When an O atom (bonded to 1 Ga and 3 Zn; 3.68 Å from the defect) at interstitial H (charge -1; as a hydroxyl; nearest metals Zn at 2.3 Å, Zn at 2.4 Å, Zn at 2.6 Å, Zn at 2.7 Å and Ga at 3.0 Å) in amorphous Ga-Zn-O with Ga:Zn = 1:2 is calculated with DFT (r2SCAN) (remark: such values missed their lab check; a learned potential made the glass; metals trap two of the electrons, and in HSE06 such forms are almost never as stable as charge +1; includes a lasting rearrangement of the glass), the ¹⁷O quadrupolar coupling constant C_Q is -3.15 MHz and the asymmetry parameter η of the electric field gradient tensor is 0.25.

When an O atom (bonded to 3 Ga; 3.34 Å from the defect) at interstitial H (charge -1; as a hydroxyl; nearest metals Ga at 2.6 Å, Ga at 2.7 Å, In at 2.9 Å, Ga at 3.0 Å and Ga at 3.4 Å) in amorphous InGaZnO4 is calculated with HSE06 on r2SCAN geometries (remark: such values missed their lab check; a learned potential made the glass; metals trap two of the electrons, and in HSE06 such forms are almost never as stable as charge +1; includes a lasting rearrangement of the glass), the ¹⁷O quadrupolar coupling constant C_Q is 5.70 MHz.